Calculated properties

Crystal  Space group  Case  Method  Ballistic conductance per area (across the (111) plane) [×10¹⁵ S/m²]
Os8Y3B6  Fmmm, No. 69  r2SCAN structure, axes a < b < c  DFT (PBEsol)  0.486